Computed values

orthorhombic antipolar Hf0.5Zr0.5O2 (space group No. 61, Pbca) containing strontium on 6.25% and tungsten on 6.25% of its cation sites, unstressed, disorder represented by a single Hf14Zr14Sr2W2O64 quasirandom cell; r2SCAN+rVV10; cell volume divided by the number of cation sites: 33.71 Å3
pristine (110) face of RuAl, ordered monolayer of the thiol C6HF5S (R-SH → RS* + ½ H2, R = pentafluorophenyl), 2-molecule cell, 3.99 molecules/nm²; rev-vdW-DF2 (remark: not checked against measurements; r2SCAN+rVV10's magnetism here may be an artefact; a packing with broken molecules is lower, so the layer may not last); per-molecule reaction energy ΔEr (from the uncoated surface and gaseous reactant, ΔEr < 0 favorable): -2.17 eV; areal reaction energy ΔE/A (uncoated surface and gas as reference, ΔE < 0 favorable): -8.7 eV/nm²
initially clean α-Al2O3(0001) surface with 7.3 O atoms per nm² each replaced by 2 F, 1.37 nm² surface cell; HSE06//r2SCAN+rVV10 (remark: a rebuilt layer, which a real surface needn't reach); lowest empty level of the top half of the slab, measured from vacuum: -2.12 eV
amorphous mixed oxide of indium, gallium and zinc in the atomic proportions 1:4:1, O atom (neighbours Ga at 1.88 Å (which has 4 O), Ga at 1.95 Å (5 O), Ga at 1.95 Å (4 O); 3.85 Å from the defect) at an O vacancy (charge 0; the missing O was bonded to 2 Ga and 1 Zn; nearest metals Ga at 1.5 Å, Ga at 1.6 Å, Zn at 2.7 Å, Ga at 3.0 Å and Ga at 3.5 Å); r2SCAN with half a core hole (remark: such values missed their lab check; a learned potential made the glass); O K-edge XAS onset shift vs. the same atom in the defect-free structure: 0.63 eV; O K-edge absorption centroid shift relative to the same atom without the defect: 0.01 eV
silanol-terminated SiO2(101) in the α-cristobalite structure, αOH = 4.9 OH/nm² (single silanols only), reaction O-Zr(MeCp)2(OMe)* + O3 → O-Zr(MeCp)(OMe)(MeCpO3)* (oxidant's insertion; following O-H* + Zr(MeCp)2Me(OMe) → O-Zr(MeCp)2(OMe)* + CH4; the grafted Zr is bonded to one O of the surface), 1.63 nm² surface cell; transition-state theory on RPBE//r2SCAN+rVV10 (remark: not checked against measurements; one determinant describes ozone poorly; this method's largest rise lies between other states); log10 of the number of barrier crossings per second per free site from the gas at 1 Torr, 100 °C: 0.8; log10 of the number of barrier crossings per second per free site from the gas at 1 Torr, 200 °C: 0.8; log10 of the number of barrier crossings per second per free site from the gas at 1 Torr, 300 °C: 0.8; log10 of the number of barrier crossings per second per free site from the gas at 1 Torr, 400 °C: 0.8
zinc-blende boron nitride, complex of magnesium substituting for boron and silicon substituting for boron, spin-1/2 center with charge +1, near-Cs symmetry; PBEsol on HSE06 geometries; N↑ − N↓ summed over all B atoms: 0.04 electrons; N↑ − N↓ summed over all Mg atoms: 0.02 electrons; N↑ − N↓ summed over all N atoms: 0.94 electrons; N↑ − N↓ summed over all Si atoms: 0.00 electrons
Cs adatom on free-standing h-BN monolayer with one 90°-rotated bond (Stone-Wales defect), where the adatom comes to rest after approaching the upper face; r2SCAN+rVV10 (remark: this method missed its lab check; the atom heals the defect); signed height from the midplane of the layer, positive above: 3.41 Å
bare Co(0001), Cl atom (bonded to 3 Co of the surface; one of 2 alike) of reacted AlMeCl2 (split into CH3Al (on Co) and 2 × Cl (on Co)), coverage 1.19 per nm²; r2SCAN+rVV10 (remark: other products may be lower); shortest Cl–Co_surf bond distance: 2.33 Å; longest Cl–Co bond length to the surface: 2.34 Å; Δz above the uppermost heavy atom of the adsorbate-free surface: 1.9 Å
Ga2O3 in the amorphous phase, Ga atom (bonded to 5 O; to 4 O without the defect; 3.89 Å from the defect) at an O vacancy (charge +2; the missing O was bonded to 3 Ga; nearest metals Ga at 2.4 Å, Ga at 2.7 Å, Ga at 2.8 Å, Ga at 3.0 Å and Ga at 3.0 Å); LAK on r2SCAN geometries (remark: such values missed their lab check; a learned potential made the glass); ⁷¹Ga quadrupole coupling C_Q (eQV_zz/h): 14.7 MHz
Si2H6 decomposition (Si2H6* → 2 SiH3*) on Si-terminated TaSi2(10-12) predosed with 7.9 CH3O per nm², surface cell area 1.53 nm²; harmonic transition-state theory on optB88-vdW//rev-vdW-DF2 (remark: the same calculation in rev-vdW-DF2 missed its lab check on clean surfaces' barriers; the layer has a lower arrangement that the search missed; the surface itself rearranges; counts from the reactant's rearranged layer; the top may be too high, as its layer is in a higher form than the reactant's; the search may have missed a lower arrangement of the layer; may include a further rebuilding of the surface; any barrier to entering the layer is left out); log₁₀ of the reaction probability per gas-surface collision at 300 °C, without blocking by the layer: -20.9
(001)-oriented silicon strained −1.5% in plane, with its 2×1 surface capped by hydrogen, neutral In atom on Si's site, 2.29 nm² supercell; r2SCAN+rVV10; change in the cell's outward dipole (with In in the sixth atomic layer, from the slab with In in the ninth atomic layer): -0.09 e Å; change in the cell's outward dipole (with In in the top atomic layer, without that site's H, from the slab with In in the ninth atomic layer): 0.13 e Å
interstitial H near the interface of amorphous Al2O3 on amorphous Si3N4, 4.0 Å into the amorphous Si3N4 from interface 2, bonded to 1 N at charge +1, bonded to 1 N at charge -1; HSE06 (remark: one site in one model; the H stays a proton, with its electrons on the stack's own atoms; this method missed its lab check); A_iso(14N) of the atom with the highest spin population, q = 0: 24.7 MHz
In at the [001] Σ13 (510) symmetric tilt grain boundary in fcc Cu, area per solute atom of 0.98 nm²; r²SCAN (remark: this method missed its lab check); min E_seg vs. substitutional solute in bulk Cu (E_seg < 0: segregation favored): -1.20 eV
amorphous HfO2 slab bearing 6.7 OH per square nanometer of surface, band of the bend of OH bonded to two Hf (mixed with the antisymmetric Hf-O stretch of OH bonded to two Hf; the 5th highest in wavenumber of 6 such; 3 modes per cell) at the reacting site before the step O-H* + O-HfCl3* → (O)2HfCl2* + HCl (earlier: HfCl4 binds at O-H and loses Cl as HCl), cell area 1.2 nm²; r2SCAN+rVV10 (remark: such values missed their lab check in r2SCAN+rVV10; one small patch, and a learned potential made the glass); intensity-weighted band centre (harmonic): 620 cm^-1; harmonic frequency with H replaced by D: 520 cm^-1
fluorinated wurtzite ZnO(10-10), with 11.9 F per nm², surface Zn atom (bonded to 3 F and O, and to Cl of the adsorbate; 1.3 Å below the adsorbate-free surface's top heavy atom) beside reacted AlMe2Cl (split into C2H6Al (on F, O and Zn) and Cl (on Zn)), coverage 0.75 per nm²; HSE06 ΔSCF on r2SCAN+rVV10 geometries (remark: its lab check passed, but had no case like this; the surface is metastable, as it has a lower form; its calibration, in a metal, may not carry over; other products may be lower); Zn 2p3/2 core-level binding energy (CLBE, from the surface's pre-adsorption vacuum level, aligned to one measured peak): 1028.68 eV
(0001) surface of β-Si3N4 bearing 6.0 NH2 and 6.0 NH per square nanometer, band of the symmetric N-H stretch of weakly hydrogen-bonded NH2 bonded to Hf and Si (the lower in wavenumber of 2 such; one mode per cell) at the reacting site before the step N-HfCl(NH2)2* + NH3 → N-Hf(NH2)3* + HCl (earlier: HfCl4 binds at N-H and loses Cl as HCl, then NH3 replaces the grafted group's Cl with NH2, releasing HCl (twice)), cell area 1.5 nm²; r2SCAN+rVV10; d_avg of the bonds involved in the stretching mode: 1.020 Å; Cartesian interatomic force constant along the bond: 38.5 eV/Å²; hydrogen-bonded H···Cl separation: 2.34 Å